Calculated properties

Q: What does binary-encounter-Bethe (BEB) theory on G0W0 levels//ωB97X-D3(BJ) give for gaseous CoCl2Br (name: bromodichlorocobalt) (remark: not checked against measurements)?
A: The total electron ionization cross section at 100 eV is 13.2 Å², the total electron ionization cross section at 200 eV is 10.7 Å², the total electron ionization cross section at 500 eV is 6.45 Å² and the total electron ionization cross section at 1000 eV is 3.98 Å².

Q: What does one-shot HSE06 on r²SCAN+rVV10 orbitals and geometries give for a Pca2_1 ZrO2 (010) slab in vacuum (6 cation layers) (polar c axis, -1.5% in-plane biaxial strain, unpassivated) (remark: not checked against measurements; it may have no barrier to the lower form; only metastable)?
A: The specific surface energy (mean of both faces, relative to the equally strained crystal) is 1.8 J/m^2 and the energy with respect to strain-free monoclinic bulk (P21/c) is 571.0 meV per cation.

Q: What does HSE06 give for the complex formed by Al at the Ga position and Li at the Ga position in wurtzite gallium(III) nitride (P63mc) (total spin moment of 3 μB in the +1 charge state and 2 μB in the 0 charge state) (remark: the same atoms are lower as another defect; the spin is unsure; such energies were too low in their lab check)?
A: The vertical transition energy for radiative electron capture, initial charge state +1 is 2.63 eV and the vertical photoionization energy for hole emission from charge state +1 is 0.58 eV.

Task: estimate the r²SCAN on r²SCAN+rVV10 geometries result for a C atom (bonded to 3 H and O) of intact adsorbed MeOH on monoclinic HfO2(-111) chlorinated to 2.3 terminal and 6.9 bridging Cl per nm² (adsorbed at an areal density of 0.76/nm²).
Answer: Bader atomic charge q(C) in the electronic ground state 0.46 e, C Bader charge (core-hole state, incl. hole charge) -0.60 e and screening electrons gained by the adsorbate with the core hole (Bader count, which overstates charge transfer) 0.14

Task: estimate the RPBE//r²SCAN+rVV10 result for the reaction O-H* + WF6 → O-WF5* + HF (first ligand exchange) on Si0.5Ge0.5(100) bearing OH at every dimer Si and H at every dimer Ge, on alternate sides of the dimer row (1.22 nm² simulation cell) (remark: not checked against measurements; one random arrangement of the alloy).
Answer: adsorption energy before reaction, E(adsorbed) − E(separated) 0.69 eV, reaction energy after desorption of the gaseous product, relative to the separated reactants -0.05 eV, reaction energy to the adsorbed product state, referenced to the separated reactants, before desorption -0.19 eV and product desorption energy 0.14 eV

Task: estimate the HSE06 on r²SCAN geometries result for an O atom (bonded to 2 Ga and 1 Zn; 2.76 Å from the defect) at an O vacancy holding one H (charge +1; as H on metal; the missing O was bonded to 2 Ga and 1 Zn; nearest metals Ga at 1.8 Å, Ga at 2.7 Å, Zn at 3.0 Å, Zn at 3.5 Å and Ga at 3.6 Å) in amorphous Ga-Zn oxide (Ga:Zn = 1:1) (remark: such values missed their lab check; a learned potential made the glass).
Answer: ¹⁷O quadrupole coupling constant (C_Q) 4.89 MHz

Q: What does rev-vdW-DF2 give for the reaction NH2NH* → NHNH* + H* on Ir(100) (remark: not checked against measurements)?
A: The ΔE of reaction with adsorbates at infinite separation is -0.85 eV.

Q: What does HSE06 give for the complex formed by Fe at the Ga position and S at the O position in monoclinic gallia (charge +2, spin 5/2, on the O site with 3 Ga at a mean 1.91 Å and the Ga site with 6 O at a mean 2.00 Å, about C1 symmetry, nucleus: O with 2 Ga at 1.85 to 1.87 Å and 1 Fe at 1.94 Å, 1.94 Å from the atom with the most spin)?
A: The isotropic hyperfine parameter a for ¹⁷O is -14.9 MHz, the ¹⁷O anisotropic HFCC A_aniso (A∥ = A_iso + 2A_aniso) is 1.69 MHz, the ¹⁷O quadrupolar coupling constant CQ is 5.81 MHz, the η_EFG is 0.11, the spin density integrated over the atom's Voronoi cell is 0.121 electrons and the atomic s spin population ρs (PAW sphere) is 0.009 electrons.

Task: estimate the binary-encounter-Bethe (BEB) theory on G0W0 levels//ωB97X-D3(BJ) result for gaseous Ga(dmae) (name: (2-dimethylaminoethoxo)gallium) (remark: not checked against measurements).
Answer: kiz (Maxwellian, Te = 2 eV) 7.8e-16 m³/s, kiz (Maxwellian, Te = 3 eV) 4.9e-15 m³/s, kiz (Maxwellian, Te = 5 eV) 2.8e-14 m³/s and kiz (Maxwellian, Te = 10 eV) 1.3e-13 m³/s

Q: What does r²SCAN+rVV10 give for a surface W atom (bonded to 10 W, and to Co of the adsorbate; level with the adsorbate-free surface's top heavy atom; one of 4 alike) beside the adsorbed product of the step CoCp2 → Co(C5H5)* + C5H5* on W(110) (clean surface) (adsorbed at an areal density of 0.88/nm²) (remark: the product may have lower forms)?
A: The minimum W–W bond length is 2.72 angstrom, the longest W–W bond length is 3.25 angstrom and the interatomic distance of the W-Co bond (substrate to adsorbate) is 2.37 angstrom.

Q: What does r²SCAN+rVV10//rev-vdW-DF2 give for gaseous Dy2C20Cl2H20 in the saturated vapor over solid Dy(C5H5)2Cl (chain structure, space group P212121, 4 formula units per primitive cell) (remark: the same calculation in rev-vdW-DF2 missed its lab check on differences between like compounds; melting and decomposition are ignored; a very soft mode may overstate the entropy and pressure)?
A: The yi at T_sat(1 Torr) is 1.

Q: What does r²SCAN give for the H-decorated V_As near the interface between Al2O3 and cation-terminated In0.5Ga0.5As(001) (4.9 Å into In0.5Ga0.5As from interface 1 (cation-terminated top (001) face of In0.5Ga0.5As, in contact with Al2O3)) (remark: one site in one model; includes a wider rearrangement of the stack; not checked against measurements)?
A: The H dissociation energy to an interstitial site 7.3 Å into In0.5Ga0.5As, EF at EV of In0.5Ga0.5As (positive if bound) is 0.93 eV, the H trapping energy relative to the H interstitial 7.3 Å into In0.5Ga0.5As (positive = bound), EF at the gap center of In0.5Ga0.5As is 1.08 eV and the ΔEb (positive if bound) with respect to H_i 7.3 Å deep in the In0.5Ga0.5As, EF = E_CBM(In0.5Ga0.5As) is 1.27 eV.

Task: estimate the HSE06 result for Co at the Al position in wurtzite aluminum nitride (Q = -2, S = 1, ~C1).
Answer: spin population summed over all Al atoms -0.01 electrons, spin population summed over all Co atoms 1.94 electrons and spin population summed over all N atoms 0.06 electrons

Q: What does DD-r²SCAN give for Zn at the Ti position in anatase titania (total spin moment of 1 μB in the +1 charge state and 0 μB in the 0 charge state) (remark: the same atoms are lower as another defect; such values missed their lab check)?
A: The ħΩ (charge +1, +1/0 configuration coordinate) is 38 meV, the lattice relaxation energy in charge state 0, starting from the relaxed structure of charge state +1 is 1.53 eV, the electron–phonon coupling strength (Huang–Rhys factor) in charge state 0, from the geometry of charge state +1 is 32, the ħΩ (charge 0, +1/0 configuration coordinate) is 43 meV and the emission linewidth at 0 K for electron capture by the +1 charge state is 0.62 eV.

Q: What does RPBE//r²SCAN+rVV10 give for the reaction Zr-O-H* + Zr(NMe2)4 → Zr-O-Zr(NMe2)3* + HNMe2 (next cycle's ligand exchange; following O-H* + ZrCl4 → O-ZrCl3* + HCl and then O-ZrCl3* + H2O → O-ZrCl2(OH)* + HCl and then O-ZrCl2(OH)* + H2O → O-ZrCl(OH)2* + HCl and then O-ZrCl(OH)2* + H2O → O-Zr(OH)3* + HCl; the grafted Zr is bonded to one O and one OH of the surface) on α-cristobalite SiO2(101) at a hydroxyl coverage of 4.9 nm⁻² (one OH per silanol Si) (computational cell spanning 1.63 nm^2) (remark: r2SCAN+rVV10 missed its lab check on barriers)?
A: The E(TS) − E(adsorbed reactants) is 0.05 eV, the barrier height measured from the separated reactants is 0.23 eV, the reverse barrier height measured from the adsorbed product state is 0.92 eV and the effective barrier with desorption included (largest climb from any state to a later one along the reaction path) is 0.24 eV.

Task: estimate the PBEsol result for cubic ruthenium metal (Ru) (Fm-3m) (pure shear stress on the (111) plane in the [11-2] direction) (remark: past the first instability in r2SCAN).
Answer: true stress in shear at 10.5% strain 16.1 GPa, true stress in shear at 14% strain 20.4 GPa, true stress in shear at 17.5% strain 23.3 GPa, true stress in shear at 21% strain 24.6 GPa and true stress in shear at 24.5% strain 23.8 GPa

Task: estimate the r²SCAN+rVV10 result for Ir at the Cd position in cadmoselite (cadmium selenide) (remark: this charge state isn't settled).
Answer: d_min(Ir–Se), q = +1 2.43 angstrom and magnitude of the Ir displacement from its lattice site for defect charge +1 0.03 angstrom

Task: estimate the LAK on r²SCAN geometries result for an O atom (bonded to 1 In and 3 Zn; 2.78 Å from the defect) at an O vacancy holding one H (charge +1; as H on metal; the missing O was bonded to 1 Ga and 3 Zn; nearest metals Ga at 1.8 Å, Zn at 2.0 Å, Zn at 2.3 Å, Zn at 2.8 Å and Ga at 3.4 Å) in amorphous multicomponent oxide with In, Ga and Zn cations in a mole ratio of 1:3:6 (remark: such values missed their lab check; a learned potential made the glass).
Answer: ¹⁷O quadrupole coupling constant (C_Q) -1.53 MHz

Task: estimate the r²SCAN result for an O atom (bonded to 1 In and 2 Ga; 3.54 Å from the defect) at interstitial H (charge -1; as H on metal; nearest metals Ga at 1.6 Å, Ga at 2.1 Å, In at 3.1 Å, Ga at 3.3 Å and Ga at 3.4 Å) in amorphous multicomponent oxide with In, Ga and Zn cations in a mole ratio of 1:4:1 (remark: such values missed their lab check; a learned potential made the glass; usually not the lowest form at this charge; includes a lasting rearrangement of the glass).
Answer: ¹⁷O quadrupole coupling constant (C_Q) 3.78 MHz and quadrupolar asymmetry 0.80

Task: estimate the HSE06 on r²SCAN geometries result for an In atom (bonded to 5 O; to 6 O without the defect; 3.96 Å from the defect) at an O vacancy holding one H (charge -1; as H on metal; the missing O was bonded to 2 In and 1 Ga; nearest metals In at 1.6 Å, Ga at 1.8 Å, In at 2.2 Å, In at 3.5 Å and In at 3.5 Å) in amorphous indium gallium oxide with an atomic In:Ga ratio of 2:1 (remark: such values missed their lab check, which had only other elements; a learned potential made the glass; it may ionize in a larger cell; metals trap two of the electrons, and in HSE06 such forms are almost never as stable as charge +1).
Answer: ¹¹⁵In quadrupolar coupling constant C_Q 289 MHz

Task: estimate the r²SCAN+rVV10//rev-vdW-DF2 result for CH3N(CH3)CH2C(CH3)O* → CH3CCH2N(CH3)CH3* + O* on the Al-terminated NiAl(100) surface (remark: not checked against measurements).
Answer: ΔE of reaction with adsorbates at infinite separation -1.03 eV

Q: What does r²SCAN give for an O atom (neighbours Zn at 1.89 Å (which has 4 O), Ga at 1.95 Å (5 O), In at 2.14 Å (5 O); 2.35 Å from the defect) at interstitial H (charge -1; as H on metal; nearest metals Zn at 1.6 Å, In at 2.0 Å, Zn at 2.4 Å, Zn at 2.6 Å and Zn at 3.2 Å) in amorphous In-Ga-Zn oxide (In:Ga:Zn = 5:1:6) (remark: such values missed their lab check; a learned potential made the glass; usually not the lowest form at this charge; includes a lasting rearrangement of the glass)?
A: The ¹⁷O quadrupole coupling constant (C_Q) is 4.01 MHz and the quadrupolar asymmetry is 0.64.

Task: estimate the optB88-vdW on rev-vdW-DF2 geometries result for an ordered monolayer of the carboxylic acid C13H10O2 (R-COOH → RCOO* + ½ H2, R = biphenyl-4-yl) on unmodified aluminum (111) (remark: not checked against measurements; a thicker slab binds a little more weakly; a small difference, which magnifies errors).
Answer: differential reaction energy per molecule from 3.63 to 4.15 molecules/nm² (negative = favorable) -3.1 eV and differential reaction energy per molecule from 4.15 to 4.84 molecules/nm² (negative = favorable) -3.3 eV

Q: What does DD-PBE0 on HSE06 geometries give for Be at the C position in 4H-silicon carbide (P63mc) (4H polytype, charge +3, spin 1/2, on the quasi-cubic site of C, about C1 symmetry, nucleus: Si with 4 C at 1.87 to 1.89 Å, 3.07 Å from the atom with the most spin)?
A: The spin density integrated over the atom's Voronoi cell is 0.007 electrons.